First-principles data

Within r2SCAN-D4/SMD//B3LYP-D4, Si–N bond cleavage in the silicon nitride cluster model Si(NH$_{2}$)$_{2}$(OH)-N(SiH$_{3}$)$_{2}$ by two HF molecules in aqueous solution (3 further explicit waters, etchant at 1 mol/L, its parts already together, associative path) (remark: this method missed its lab check) is found to have a Gibbs free energy of the reactant complex relative to the separated reactants at 25 °C of -10.2 kJ mol⁻¹, a ΔG$_{TS1}$ referenced to the separate reactants (Si–F bond making and H transfer, T = 25 °C) of 8.2 kJ mol⁻¹, a G$_{rel}$ of the 1st intermediate (adduct, T = 25 °C, referenced to separated reactants) of -37.3 kJ mol⁻¹, a ΔG(TS2, 2 H transfers) vs. separated reactants at 25 °C of -32.8 kJ mol⁻¹, a free energy of intermediate 2 (an adduct) with respect to the isolated reactants at 25 °C of -76.5 kJ mol⁻¹ and a free-energy change at 25 °C on going from the isolated reactants to the third transition state (formation of the Si-F bond) of -54.2 kJ mol⁻¹.
Ge-H oxidation of Ge(GeH$_{3}$)$_{3}$-H (Ge cluster model) by H$_{2}$SO$_{5}$(aq) (3 further explicit waters, etchant at 1 mol/L, its parts already together, one-step oxidation) was studied in ωB97M-V/C-PCM//B3LYP-D4 (remark: this method missed its lab check), where its Gibbs free energy of the reactant complex relative to the separated reactants at 25 °C equals 38.7 kJ mol⁻¹ and its ΔG(separated reactants → product complex) at 25 °C equals -355.6 kJ mol⁻¹.
oxidation of the Si-Si bond of cluster-model silicon, SiH$_{3}$-SiH$_{3}$, by H$_{2}$O$_{2}$ in water (2 further explicit waters, etchant at 1 mol/L, multistep oxidation) was studied in ωB97M-V/SMD//B3LYP-D4 (remark: this method missed its lab check), where its Gibbs free energy of the reactant complex relative to the separated reactants at 25 °C equals 28.8 kJ mol⁻¹, its free energy of the Si–O bond-forming transition state TS1 relative to the isolated reactants at 25 °C equals 118.0 kJ mol⁻¹, its G(intermediate) − G(separated reactants) with the bond still intact at 25 °C equals 112.6 kJ mol⁻¹, its Gibbs free energy of TS2 (Si–O bond formation, Si–Si and O–O bond cleavage) relative to the separated reactants at 25 °C equals 117.5 kJ mol⁻¹ and its ΔG(separated reactants → product complex) at 25 °C equals -478.6 kJ mol⁻¹.
Within PBE0-D3(BJ)/SMD//B3LYP-D4, the reaction of the F⁻ anion with SiF$_{3}$–NHCH$_{3}$ (model compound for SiCN) that cleaves the Si–N linkage in water (3 further explicit waters, etchant at 1 mol/L, associative path) (remark: this method missed its lab check) is found to have a Gibbs free energy of the reactant complex relative to the separated reactants at 25 °C of 25.4 kJ mol⁻¹, a G$_{rel}$ of the 1st intermediate (adduct, T = 25 °C, referenced to separated reactants) of -22.3 kJ mol⁻¹, a free energy of intermediate 2 (an adduct) with respect to the isolated reactants at 25 °C of 18.9 kJ mol⁻¹, a relative free energy ΔG of the adduct INT3 at 25 °C with the separated reactants as reference of -68.4 kJ mol⁻¹, a free energy of the Si–N bond-breaking transition state TS4 relative to the isolated reactants at 25 °C of -24.9 kJ mol⁻¹ and a ΔG(separated reactants → product complex) at 25 °C of -64.0 kJ mol⁻¹.
the aqueous cleavage of the In-O bond of In(OH)2(H2O)-OSn(OH)3 (a cluster model of an oxide of In, Ga, Zn or Sn, such as IGZO or ITO) by H2O2 (keeping its O-O bond) (3 further explicit waters, etchant at 1 mol/L, a path on which the metal first binds the new group) was studied in PBE0-D3(BJ)/SMD//B3LYP-D4 (remark: this method missed its lab check; includes the metal's uptake of water; the metal may hold too few waters; forms with a further bridge, which can be much lower, were left out), where its Gibbs free energy of the reactant complex relative to the separated reactants at 25 °C equals -80.7 kJ mol⁻¹, its relative free energy of the pre-cleavage intermediate carrying a new non-aqua ligand on the metal (25 °C, sum of isolated reactants set to zero) equals -71.5 kJ mol⁻¹, its free energy of the second transition state (In–O bond breaking) relative to the isolated reactants at 25 °C equals -28.0 kJ mol⁻¹ and its ΔG(separated reactants → product complex) at 25 °C equals -46.6 kJ mol⁻¹.
Within ωB97M-V/C-PCM//B3LYP-D4, F⁻-assisted H$_{2}$O$_{2}$ oxidation of the Si–H bond in Si(OH)$_{3}$-H in water (3 further explicit waters, etchant at 1 mol/L, its parts already together, multistep oxidation) (remark: this method missed its lab check) is found to have a Gibbs free energy of the reactant complex relative to the separated reactants at 25 °C of -3.0 kJ mol⁻¹, a ΔG(separated reactants → TS1) for Si-O formation with 3 H transfers at 25 °C of 90.4 kJ mol⁻¹, a ΔG of the adduct intermediate with respect to the separate reactants at 25 °C of 46.2 kJ mol⁻¹ and a ΔG(separated reactants → product complex) at 25 °C of -445.8 kJ mol⁻¹.
Within ωB97M-V/SMD//B3LYP-D4, the aqueous-phase oxidation of the silicon–germanium bond in Si(GeH$_{3}$)$_{3}$-GeH$_{3}$ (a model cluster for SiGe) using H$_{2}$O$_{2}$ as the oxidant along with NH$_{3}$ (3 further explicit waters, etchant at 1 mol/L, its parts already together, multistep oxidation) (remark: this method missed its lab check) is found to have a Gibbs free energy of the reactant complex relative to the separated reactants at 25 °C of 26.9 kJ mol⁻¹, a free energy of the Si–O bond-forming transition state TS1 relative to the isolated reactants at 25 °C of 65.1 kJ mol⁻¹, a ΔG of the adduct intermediate with respect to the separate reactants at 25 °C of 59.0 kJ mol⁻¹, a ΔG‡ of TS2 measured from the separated reactants at 25 °C (Ge–O formation with Si–Ge and O–O scission) of 99.3 kJ mol⁻¹ and a ΔG(separated reactants → product complex) at 25 °C of -370.4 kJ mol⁻¹.
Within LC-ωPBE-D3(BJ)/SMD//B3LYP-D4, the aqueous-phase oxidation of the silicon–germanium bond in SiH(GeH$_{3}$)$_{2}$-GeH$_{3}$ (a model cluster for SiGe) using H$_{2}$O$_{2}$ as the oxidant along with HCl (3 further explicit waters, etchant at 1 mol/L, its parts already together, one-step oxidation) (remark: this method missed its lab check) is found to have a Gibbs free energy of the reactant complex relative to the separated reactants at 25 °C of 24.6 kJ mol⁻¹, a G$_{TS}$ − G$_{reactants}$ (separated reactants) for forming Si-O and Ge-O, breaking Si-Ge and O-O and transferring 2 H, at 25 °C of 160.2 kJ mol⁻¹ and a ΔG(separated reactants → product complex) at 25 °C of -392.9 kJ mol⁻¹.
Within PBE0-D3(BJ)/SMD//B3LYP-D4, Cd–Se bond cleavage in Cd(OH)(H$_{2}$O)$_{2}$-SeH (a cluster model of CdSe) by HBr in aqueous solution (3 further explicit waters, etchant at 1 mol/L, its parts already together, a path on which the metal first binds the new group) (remark: this method missed its lab check; includes the metal's uptake of water; the metal may hold too few waters) is found to have a Gibbs free energy of the reactant complex relative to the separated reactants at 25 °C of -69.7 kJ mol⁻¹, a free energy of the Cd–Br bond-forming transition state TS1 relative to the isolated reactants at 25 °C of -60.3 kJ mol⁻¹, a relative free energy of the pre-cleavage intermediate carrying a new non-aqua ligand on the metal (25 °C, sum of isolated reactants set to zero) of -95.2 kJ mol⁻¹, a free energy of the second transition state (Cd–Se bond breaking) relative to the isolated reactants at 25 °C of -35.4 kJ mol⁻¹ and a ΔG(separated reactants → product complex) at 25 °C of -38.2 kJ mol⁻¹.
the aqueous oxidation of the Si-Si bond of Si(SiH3)3-SiH3 (a cluster model of silicon) by H2O2 with NH3 (3 further explicit waters, etchant at 1 mol/L, its parts already together, multistep oxidation) was studied in PBE0-D3(BJ)/SMD//B3LYP-D4 (remark: this method missed its lab check), where its Gibbs free energy of the reactant complex relative to the separated reactants at 25 °C equals 26.3 kJ mol⁻¹, its G(intermediate) − G(separated reactants) with the bond still intact at 25 °C equals 55.6 kJ mol⁻¹, its Gibbs free energy of TS2 (Si–O bond formation, Si–Si and O–O bond cleavage) relative to the separated reactants at 25 °C equals 68.6 kJ mol⁻¹ and its ΔG(separated reactants → product complex) at 25 °C equals -424.2 kJ mol⁻¹.
the aqueous oxidation of the Ge-Ge bond of GeH3-GeH3 (a cluster model of germanium) by ClO⁻ (3 further explicit waters, etchant at 1 mol/L, one-step oxidation) was studied in LC-ωPBE-D3(BJ)/SMD//B3LYP-D4 (remark: this method missed its lab check), where its Gibbs free energy of the reactant complex relative to the separated reactants at 25 °C equals 32.3 kJ mol⁻¹, its Gibbs energy of the transition state relative to the separated reactants (2 Ge-O bonds form, Ge-Ge breaks and O-Cl breaks, 25 °C) equals 161.0 kJ/mol and its ΔG(separated reactants → product complex) at 25 °C equals -307.8 kJ mol⁻¹.
Within LC-ωPBE-D3(BJ)/SMD//B3LYP-D4, the cleavage of the Si-N bond in SiF$_{3}$-N(SiH$_{3}$)$_{2}$ (a Si3N4 model cluster) by aqueous F⁻ (1 further explicit water, etchant at 1 mol/L, associative path) (remark: this method missed its lab check; with so few waters the separated reactants lie too high, so the etchant seems too reactive) is found to have a Gibbs free energy of the reactant complex relative to the separated reactants at 25 °C of 32.3 kJ mol⁻¹, a G$_{rel}$ of the 1st intermediate (adduct, T = 25 °C, referenced to separated reactants) of -70.6 kJ mol⁻¹, a ΔG of TS2 vs. separated reactants (Si–O formation, 25 °C) of -38.7 kJ mol⁻¹, a free energy of intermediate 2 (an adduct) with respect to the isolated reactants at 25 °C of -39.7 kJ mol⁻¹, a ΔG(TS3, H transfer) vs. separated reactants at 25 °C of -0.6 kJ mol⁻¹ and a relative free energy ΔG of the adduct INT3 at 25 °C with the separated reactants as reference of -61.1 kJ mol⁻¹.
the aqueous cleavage of the Ge-O bond of GeH(SiH3)2-OH (a cluster model of SiGe) by OH⁻ (3 further explicit waters, etchant at 1 mol/L, associative path) was studied in r2SCAN-D4/SMD//B3LYP-D4 (remark: this method missed its lab check), where its Gibbs free energy of the reactant complex relative to the separated reactants at 25 °C equals 4.0 kJ mol⁻¹, its ΔG$_{TS1}$ referenced to the separate reactants (Ge–O bond making and H transfer, T = 25 °C) equals 28.4 kJ mol⁻¹, its ΔG of the adduct intermediate with respect to the separate reactants at 25 °C equals 28.7 kJ mol⁻¹, its free energy of the second transition state (Ge–O bond breaking and hydrogen transfer) with respect to the isolated reactants at 25 °C equals 32.4 kJ mol⁻¹ and its ΔG(separated reactants → product complex) at 25 °C equals 3.8 kJ mol⁻¹.
the aqueous cleavage of the Sn-O bond of SnF3-OSi(OH)3 (a cluster model of a silicate of Sn) by F⁻ (3 further explicit waters, etchant at 1 mol/L, a path on which the metal first binds the new group) was studied in r2SCAN-D4/SMD//B3LYP-D4 (remark: this method missed its lab check; includes the metal's uptake of water; the metal may hold too few waters; forms with a further bridge, which can be much lower, were left out), where its Gibbs free energy of the reactant complex relative to the separated reactants at 25 °C equals -162.5 kJ mol⁻¹, its ΔG(separated reactants → TS1) for Sn-F formation with 2 H transfers at 25 °C equals -106.7 kJ mol⁻¹, its G(first intermediate) − G(separated reactants) at 25 °C (intermediate with the bond intact and a new non-water group on the metal) equals -177.7 kJ mol⁻¹, its free energy of the hydrogen-transfer transition state TS2 with respect to the isolated reactants at 25 °C equals -152.6 kJ mol⁻¹, its Gibbs free energy change at 25 °C from the separated reactants to the second intermediate, with the bond intact and a new non-water ligand on the metal center equals -156.2 kJ mol⁻¹ and its ΔG(separated reactants → product complex) at 25 °C equals -163.2 kJ mol⁻¹.
Within r2SCAN-D4/SMD//B3LYP-D4, the reaction of the HF$_{2}$⁻ anion with Si(OH)$_{2}$F–OSiH$_{3}$ (model compound for SiO$_{2}$) that cleaves the Si–O linkage in water (4 further explicit waters, etchant at 1 mol/L, associative path) (remark: this method missed its lab check) is found to have a Gibbs free energy of the reactant complex relative to the separated reactants at 25 °C of 1.7 kJ mol⁻¹, a free energy of the Si–F bond-forming transition state TS1 relative to the isolated reactants at 25 °C of 17.1 kJ mol⁻¹, a G$_{rel}$ of the 1st intermediate (adduct, T = 25 °C, referenced to separated reactants) of -0.9 kJ mol⁻¹, a free energy of intermediate 2 (an adduct) with respect to the isolated reactants at 25 °C of 21.8 kJ mol⁻¹, a ΔG‡ for Si-O bond cleavage via TS3 measured from the separated reactants at 25 °C of 23.6 kJ mol⁻¹ and a ΔG(separated reactants → product complex) at 25 °C of -9.6 kJ mol⁻¹.
Within DLPNO-CCSD(T)/CBS//B3LYP-D4 plus ωB97M-V/SMD solvation, Si-H cleavage, SiH$_{2}$(GeH$_{3}$)-H cluster for SiGe, F⁻ with NH$_{4}$⁺, aqueous (3 further explicit waters, etchant at 1 mol/L, its parts already together, associative path) (remark: this method missed its lab check) is found to have a Gibbs free energy of the reactant complex relative to the separated reactants at 25 °C of 36.0 kJ mol⁻¹, a free energy of the Si–F bond-forming transition state TS1 relative to the isolated reactants at 25 °C of 77.2 kJ mol⁻¹, a ΔG of the adduct intermediate with respect to the separate reactants at 25 °C of 51.8 kJ mol⁻¹, a free energy of the Si–H cleavage/H-transfer transition state TS2 at 25 °C relative to the reactants at infinite separation of 103.1 kJ mol⁻¹ and a ΔG(separated reactants → product complex) at 25 °C of -14.6 kJ mol⁻¹.
Within ωB97M-V/C-PCM//B3LYP-D4, Sn–O bond cleavage in Sn(OH)$_{3}$-OSn(OH)$_{3}$ (a cluster model of SnO$_{2}$) by H$_{3}$PO$_{4}$ in aqueous solution (no further explicit waters, etchant at 1 mol/L, a path on which the metal first binds the new group) (remark: this method missed its lab check; includes the metal's uptake of water; the metal may hold too few waters; forms with a further bridge, which can be much lower, were left out) is found to have a Gibbs free energy of the reactant complex relative to the separated reactants at 25 °C of 5.5 kJ mol⁻¹, a ΔG$_{TS1}$ referenced to the separate reactants (Sn–O bond making and H transfer, T = 25 °C) of -7.0 kJ mol⁻¹, a G(first intermediate) − G(separated reactants) at 25 °C (intermediate with the bond intact and a new non-water group on the metal) of -51.0 kJ mol⁻¹, a ΔG‡ of TS2 (Sn–O bond making with H transfer, 25 °C) measured from the separated reactants of 11.1 kJ mol⁻¹, a Gibbs free energy change at 25 °C from the separated reactants to the second intermediate, with the bond intact and a new non-water ligand on the metal center of -33.5 kJ mol⁻¹ and a ΔG‡ for Sn-O bond cleavage via TS3 measured from the separated reactants at 25 °C of -32.6 kJ mol⁻¹.
Within PBE0-D3(BJ)/SMD//B3LYP-D4, the aqueous oxidation of the Ge-H bond of GeH(GeH3)(OH)-H (a cluster model of germanium) by H2O2 (3 further explicit waters, etchant at 1 mol/L, multistep oxidation) (remark: this method missed its lab check) is found to have a Gibbs free energy of the reactant complex relative to the separated reactants at 25 °C of 18.4 kJ mol⁻¹, a ΔG(separated reactants → TS1) for Ge-O formation with 2 H transfers at 25 °C of 88.0 kJ mol⁻¹, a ΔG of the adduct intermediate with respect to the separate reactants at 25 °C of 87.3 kJ mol⁻¹, a ΔG‡ of TS2 measured from the separated reactants at 25 °C (H–O formation with Ge–H and O–O scission) of 143.4 kJ mol⁻¹ and a ΔG(separated reactants → product complex) at 25 °C of -363.7 kJ mol⁻¹.
the reaction of the F⁻ anion with GeH$_{2}$(SiH$_{3}$)–SiH$_{3}$ (model compound for SiGe) that cleaves the Ge–Si linkage in water (1 further explicit water, etchant at 1 mol/L, direct path with no adduct) was studied in PBE0-D3(BJ)/SMD//B3LYP-D4 (remark: this method missed its lab check; with so few waters the separated reactants lie too high, so the etchant seems too reactive), where its Gibbs free energy of the reactant complex relative to the separated reactants at 25 °C equals 29.1 kJ mol⁻¹, its Gibbs energy of the first transition state relative to the separated reactants (Ge-F forms, Ge-O forms and Ge-Si breaks, 25 °C) equals 133.0 kJ/mol, its Gibbs free energy of the intermediate (bond cleaved, new group on the central atom) relative to the separated reactants at 25 °C equals 130.2 kJ mol⁻¹, its free energy of the hydrogen-transfer transition state TS2 with respect to the isolated reactants at 25 °C equals 137.2 kJ mol⁻¹ and its ΔG(separated reactants → product complex) at 25 °C equals 53.0 kJ mol⁻¹.
Within r2SCAN-D4/SMD//B3LYP-D4, the aqueous cleavage of the Zr-O bond of Zr(OH)F2-OZr(OH)3 (a cluster model of ZrO2) by acid hydrolysis with H3O⁺ (3 further explicit waters, etchant at 1 mol/L, hydrolysis) (remark: this method missed its lab check; includes the metal's uptake of water; the metal may hold too few waters; forms with a further bridge, which can be much lower, were left out) is found to have a Gibbs free energy of the reactant complex relative to the separated reactants at 25 °C of -110.8 kJ mol⁻¹, a Gibbs free energy of activation for Zr–O bond cleavage at 25 °C relative to the separated reactants of -56.4 kJ mol⁻¹ and a ΔG(separated reactants → product complex) at 25 °C of -79.7 kJ mol⁻¹.
Within ωB97M-V/SMD//B3LYP-D4, the aqueous cleavage of the In-O bond of In(OH)2(H2O)-OSn(OH)3 (a cluster model of an oxide of In, Ga, Zn or Sn, such as IGZO or ITO) by water (3 further explicit waters, in pure water, hydrolysis) (remark: this method missed its lab check; includes the metal's uptake of water; the metal may hold too few waters; forms with a further bridge, which can be much lower, were left out) is found to have a Gibbs free energy of the reactant complex relative to the separated reactants at 25 °C of -98.2 kJ mol⁻¹, a Gibbs free energy of activation for In–O bond cleavage at 25 °C relative to the separated reactants of -49.9 kJ mol⁻¹ and a ΔG(separated reactants → product complex) at 25 °C of -70.0 kJ mol⁻¹.
W–O bond cleavage in WO$_{2}$(OH)-OWO$_{2}$OH (WO$_{3}$ cluster model) by two HF molecules in aqueous solution (3 further explicit waters, etchant at 1 mol/L, its parts already together, a path on which the metal first binds the new group) was studied in ωB97M-V/SMD//B3LYP-D4 (remark: this method missed its lab check; includes the metal's uptake of water; the metal may hold too few waters; forms with a further bridge, which can be much lower, were left out), where its Gibbs free energy of the reactant complex relative to the separated reactants at 25 °C equals -14.0 kJ mol⁻¹, its ΔG$_{TS1}$ referenced to the separate reactants (W–F bond making and H transfer, T = 25 °C) equals -8.3 kJ mol⁻¹, its G(first intermediate) − G(separated reactants) at 25 °C (intermediate with the bond intact and a new non-water group on the metal) equals -62.9 kJ mol⁻¹, its free energy of the hydrogen-transfer transition state TS2 with respect to the isolated reactants at 25 °C equals -25.7 kJ mol⁻¹, its Gibbs free energy change at 25 °C from the separated reactants to the second intermediate, with the bond intact and a new non-water ligand on the metal center equals -37.8 kJ mol⁻¹ and its ΔG‡ for W-O bond cleavage via TS3 measured from the separated reactants at 25 °C equals -7.6 kJ mol⁻¹.
Ge–O bond rupture in Ge(OH)$_{3}$-OH on reaction with HF in aqueous medium (3 further explicit waters, etchant at 1 mol/L, associative path) was studied in ωB97M-V/SMD//B3LYP-D4 (remark: this method missed its lab check), where its Gibbs free energy of the reactant complex relative to the separated reactants at 25 °C equals 17.4 kJ mol⁻¹, its free energy of intermediate 2 (an adduct) with respect to the isolated reactants at 25 °C equals 1.1 kJ mol⁻¹ and its ΔG(separated reactants → product complex) at 25 °C equals 8.4 kJ mol⁻¹.
Within ωB97M-V/C-PCM//B3LYP-D4, Ge-H oxidation of GeH$_{2}$(GeH$_{3}$)-H (Ge cluster model) by H$_{2}$SO$_{5}$(aq) (3 further explicit waters, etchant at 1 mol/L, its parts already together, one-step oxidation) (remark: this method missed its lab check) is found to have a Gibbs free energy of the reactant complex relative to the separated reactants at 25 °C of 36.0 kJ mol⁻¹ and a ΔG(separated reactants → product complex) at 25 °C of -358.3 kJ mol⁻¹.
the aqueous cleavage of the Al-N bond of AlCl2(H2O)-NHAl(OH)2(H2O) (a cluster model of AlN) by water (3 further explicit waters, in pure water, hydrolysis) was studied in r2SCAN-D4/SMD//B3LYP-D4 (remark: this method missed its lab check; includes the metal's uptake of water; the metal may hold too few waters; forms with a further bridge, which can be much lower, were left out), where its Gibbs free energy of the reactant complex relative to the separated reactants at 25 °C equals -25.5 kJ mol⁻¹, its relative free energy of the transition state with respect to the separated reactants, Al-N scission and H transfer at 25 °C equals 32.1 kJ mol⁻¹ and its ΔG(separated reactants → product complex) at 25 °C equals -77.6 kJ mol⁻¹.
Ga–O bond cleavage in GaF$_{2}$(H$_{2}$O)-OGa(OH)$_{2}$(H$_{2}$O) (a cluster model of Ga$_{2}$O$_{3}$) by HF in aqueous solution (3 further explicit waters, etchant at 1 mol/L, a path on which the metal first binds the new group) was studied in ωB97M-V/C-PCM//B3LYP-D4 (remark: this method missed its lab check; includes the metal's uptake of water; the metal may hold too few waters; forms with a further bridge, which can be much lower, were left out), where its Gibbs free energy of the reactant complex relative to the separated reactants at 25 °C equals -41.4 kJ mol⁻¹, its ΔG$_{TS1}$ referenced to the separate reactants (Ga–F bond making and H transfer, T = 25 °C) equals -19.3 kJ mol⁻¹, its relative free energy of the pre-cleavage intermediate carrying a new non-aqua ligand on the metal (25 °C, sum of isolated reactants set to zero) equals -58.6 kJ mol⁻¹ and its ΔG(separated reactants → product complex) at 25 °C equals -39.8 kJ mol⁻¹.
Within LC-ωPBE-D3(BJ)/SMD//B3LYP-D4, In–N bond cleavage in In(OH)F(H$_{2}$O)-NHIn(OH)$_{2}$(H$_{2}$O) (a cluster model of InN) by HF in aqueous solution (3 further explicit waters, etchant at 1 mol/L, a path on which the metal first binds the new group) (remark: this method missed its lab check; includes the metal's uptake of water; the metal may hold too few waters; forms with a further bridge, which can be much lower, were left out) is found to have a Gibbs free energy of the reactant complex relative to the separated reactants at 25 °C of -53.9 kJ mol⁻¹, a free energy of the In–F bond-forming transition state TS1 relative to the isolated reactants at 25 °C of -24.9 kJ mol⁻¹, a relative free energy of the pre-cleavage intermediate carrying a new non-aqua ligand on the metal (25 °C, sum of isolated reactants set to zero) of -64.8 kJ mol⁻¹ and a ΔG(separated reactants → product complex) at 25 °C of -72.1 kJ mol⁻¹.
Within PBE0-D3(BJ)/SMD//B3LYP-D4, the aqueous reaction Si(NH$_{2}$)$_{2}$(OH)-N(SiH$_{3}$)$_{2}$ + HF + H$_{3}$PO$_{4}$ (Si–N cleavage, silicon nitride cluster model) (3 further explicit waters, etchant at 1 mol/L, its parts already together, associative path) (remark: this method missed its lab check) is found to have a Gibbs free energy of the reactant complex relative to the separated reactants at 25 °C of -12.5 kJ mol⁻¹, a G$_{rel}$ of the 1st intermediate (adduct, T = 25 °C, referenced to separated reactants) of -27.4 kJ mol⁻¹, a ΔG(TS2, 2 H transfers) vs. separated reactants at 25 °C of -12.9 kJ mol⁻¹, a free energy of intermediate 2 (an adduct) with respect to the isolated reactants at 25 °C of -64.3 kJ mol⁻¹, a Gibbs free energy of the third transition state (Si–F bond formation with 2 H transfers) relative to the separated reactants at 25 °C of -18.4 kJ mol⁻¹ and a relative free energy ΔG of the adduct INT3 at 25 °C with the separated reactants as reference of -92.8 kJ mol⁻¹.
Within PBE0-D3(BJ)/SMD//B3LYP-D4, the Si–N bond-breaking reaction of Si(NHSiH$_{3}$)$_{2}$(NH$_{2}$)-NH$_{2}$ (a cluster representing silicon nitride) with F⁻ and NH$_{4}$⁺ in water (3 further explicit waters, etchant at 1 mol/L, its parts already together, associative path) (remark: this method missed its lab check) is found to have a Gibbs free energy of the reactant complex relative to the separated reactants at 25 °C of 10.7 kJ mol⁻¹, a free energy of the Si–F bond-forming transition state TS1 relative to the isolated reactants at 25 °C of 45.8 kJ mol⁻¹, a G$_{rel}$ of the 1st intermediate (adduct, T = 25 °C, referenced to separated reactants) of -12.0 kJ mol⁻¹, a free energy of intermediate 2 (an adduct) with respect to the isolated reactants at 25 °C of -12.4 kJ mol⁻¹, a free energy of the second transition state (Si–N bond breaking) relative to the isolated reactants at 25 °C of 12.8 kJ mol⁻¹ and a ΔG(separated reactants → product complex) at 25 °C of -51.7 kJ mol⁻¹.
Within LC-ωPBE-D3(BJ)/SMD//B3LYP-D4, the aqueous oxidation of the Ge-Si bond of GeH2-Si on an edge of a ten-atom cage cut from silicon and capped with H, as on a (100) face, with Si elsewhere (a cluster model of SiGe) by peracetic acid (3 further explicit waters, etchant at 1 mol/L, multistep oxidation) (remark: this method missed its lab check) is found to have a Gibbs free energy of the reactant complex relative to the separated reactants at 25 °C of 20.3 kJ mol⁻¹, a free energy of the Si–O bond-forming transition state TS1 relative to the isolated reactants at 25 °C of 107.5 kJ mol⁻¹, a G(intermediate) − G(separated reactants) with the bond still intact at 25 °C of 105.3 kJ mol⁻¹, a Gibbs energy of the second transition state relative to the separated reactants (Ge-O forms, Ge-Si breaks, O-O breaks and H transfer, 25 °C) of 131.7 kJ/mol and a ΔG(separated reactants → product complex) at 25 °C of -374.4 kJ mol⁻¹.
the aqueous cleavage of the Sc-N bond of Sc(OH)F(H2O)-NHSc(OH)2(H2O) (a cluster model of ScN) by HF with H3O⁺ (3 further explicit waters, etchant at 1 mol/L, its parts already together, a path on which the metal first binds the new group) was studied in r2SCAN-D4/SMD//B3LYP-D4 (remark: this method missed its lab check; includes the metal's uptake of water; the metal may hold too few waters; forms with a further bridge, which can be much lower, were left out), where its Gibbs free energy of the reactant complex relative to the separated reactants at 25 °C equals -161.9 kJ mol⁻¹, its free energy of the Sc–F bond-forming transition state TS1 relative to the isolated reactants at 25 °C equals -131.8 kJ mol⁻¹, its relative free energy of the pre-cleavage intermediate carrying a new non-aqua ligand on the metal (25 °C, sum of isolated reactants set to zero) equals -191.5 kJ mol⁻¹, its free energy of the second transition state (Sc–N bond breaking and hydrogen transfer) with respect to the isolated reactants at 25 °C equals -148.5 kJ mol⁻¹ and its ΔG(separated reactants → product complex) at 25 °C equals -250.5 kJ mol⁻¹.
Within ωB97M-V/SMD//B3LYP-D4, attack by HF(aq) on the SiON model cluster Si(OSiH$_{3}$)$_{2}$(OH)-NHSiH$_{3}$ with rupture of the Si–N bond (3 further explicit waters, etchant at 1 mol/L, associative path) (remark: this method missed its lab check) is found to have a Gibbs free energy of the reactant complex relative to the separated reactants at 25 °C of 19.8 kJ mol⁻¹.